Calculated properties

Crystal & Space group & Functional & Result \\
\hline
ZnFeSb2 & P-3m1 & DFT (r2SCAN) & enthalpy of formation 0.08 eV per atom \\
Ba2CaIr3O12 & C2/m & hybrid DFT (HSE06) & calculated band gap 0.00 eV \\
Ga4Y5 & C2/m & DFT (r2SCAN) & elastic constant C11 100 GPa; elastic constant C12 50.1 GPa; elastic constant C13 34.3 GPa; elastic constant C22 114 GPa; elastic constant C23 47.4 GPa; elastic constant C33 113 GPa \\
IrFeMg2P2 & Ibam & DFT (r2SCAN) & Fe–P nearest-neighbor distance 2.28 angstrom; Ir–P nearest-neighbor distance 2.45 angstrom; Mg–P nearest-neighbor distance 2.60 angstrom \\
In2Pd2Sc & R-3m & DFT (r2SCAN) & maximum ρλ over the transport axes 22.9 ×10⁻¹⁶ Ω m² \\
KSrCO3F & P-6m2 & DFT (r2SCAN) & magnitude of C_Q(Sr) 19.8 MHz; highest NQR transition frequency for Sr 3.30 MHz; V_zz(C) 3.22 ×10²¹ V/m²; C quadrupolar asymmetry parameter η_Q 0.00; V_zz(O) 11.3 ×10²¹ V/m²; O quadrupolar asymmetry parameter η_Q 0.99 \\
ZrAgFrSe3 & Cmcm & r²SCAN+rVV10 & magnitude of C_Q(Zr) 17.9 MHz; highest NQR transition frequency for Zr 5.28 MHz \\
Pt6PdNi5 & Cmmm & DFT (r2SCAN) & maximum ρλ over the transport axes 8.95 ×10⁻¹⁶ Ω m²; current spin polarisation P 20 % \\
Ba2MgGa3 & Cm & DFT (r2SCAN) & Bader partial charge averaged over Ba sites 1.09 e; Bader partial charge averaged over Mg sites 1.15 e; Bader partial charge averaged over Ga sites -1.11 e \\
Ag2Rh2La5 & Cmce & DFT (r2SCAN) & La–Rh nearest-neighbor distance 2.94 angstrom; La–Ag nearest-neighbor distance 3.22 angstrom \\
Ga2AuPd9 & P4/mmm & DFT (r2SCAN) & enthalpy of formation -0.33 eV per atom \\
ZnPtSc & Cmcm & DFT (r2SCAN) & unscreened Drude plasma energy 4.96 eV; minimum unscreened plasma energy over polarizations 3.85 eV; energy of the lowest-lying plasmon 13.17 eV; localised surface plasmon Q factor (−ε_1/ε_2) for 633 nm light 0.32; absorptance averaged over the solar spectrum in the opaque limit 42 %; fraction of daylight transmitted by a 10-nm-thick film 38 % \\
PuLiNaO3 & P21/m & DFT (r2SCAN) & electron effective mass for density of states calculations 13 m₀; 300 K effective density of conduction-band states N_C 1.2e+21 per cm³; splitting between the lowest CB and the next like-spin CB 0.00 eV; absolute energy difference between the majority- and minority-spin conduction band edges 1.11 eV; hole effective mass m_h* 2.4 m₀; hole DOS effective mass 5.2 m₀ \\
Ag3MgBa2 & Fmmm & DFT (r2SCAN) & interband contribution to ε_2 at 0.5 eV 29; interband contribution to ε_2 at 0.75 eV 32; interband contribution to ε_2 at 1 eV 24; interband contribution to ε_2 at 1.25 eV 21; interband contribution to ε_2 at 1.5 eV 20; interband contribution to ε_2 at 2 eV 9.6 \\
CuPt5Fe4 & P4/mmm & DFT (r2SCAN) & total DOS at the Fermi energy calculated with SOC 0.59 per eV per atom; cohesive energy with SOC 5.11 eV per atom \\
HfZn2O4 & C2/m & DFT (r2SCAN) & hole effective mass at 30° from the c* axis 1.2 m₀; hole effective mass along the b axis 1.9 m₀; effective hole mass along a direction 30° from the a axis 2.0 m₀ \\
Sc6CN2 & C2/m & DFT (r2SCAN) & V_zz(C) 0.78 ×10²¹ V/m²; C quadrupolar asymmetry parameter η_Q 0.34; V_zz(N) 0.78 ×10²¹ V/m²; N quadrupolar asymmetry parameter η_Q 0.49; magnitude of C_Q(N) 0.387 MHz; highest NQR transition frequency for N 0.337 MHz \\
CuMn3P4O16 & Pm & r²SCAN+U & elastic constant C44 50.5 GPa; elastic constant C55 54.6 GPa; elastic constant C66 34.1 GPa; elastic constant C15 0.7 GPa; elastic constant C25 0.1 GPa; elastic constant C35 2.0 GPa \\
Al2Fe3La & P6/mmm & DFT (r2SCAN) & unscreened Drude plasma energy 2.58 eV; minimum unscreened plasma energy over polarizations 2.47 eV; energy of the lowest-lying plasmon 14.76 eV; absorptance averaged over the solar spectrum in the opaque limit 43 %; fraction of daylight transmitted by a 10-nm-thick film 19 %; width of the energy range where the principal components of Re ε differ in sign 0.00 eV \\
RuAg2O2F4 & C2/m & hybrid DFT (HSE06) & calculated band gap 1.97 eV \\
Ta2NbIr & P42/mmc & DFT (r2SCAN) & ε_1 at 633 nm 3.5; imaginary part of the relative permittivity at 633 nm 38 \\
TlKSiSeS2 & C2/m & r²SCAN+rVV10 & mean atomic volume 27.4 Å3/atom \\
InAu6Mg3 & P21/m & DFT (r2SCAN) & maximum ρλ over the transport axes 18.2 ×10⁻¹⁶ Ω m² \\
BaAg2SiSe4 & I222 & r²SCAN+rVV10 & slope of E_g versus pressure -53.1 meV/GPa; calculated band-gap deformation potential dE_g/d ln V 2.10 eV; calculated derivative of the smallest direct gap with respect to ln V 1.93 eV; bulk modulus B 39.5 GPa \\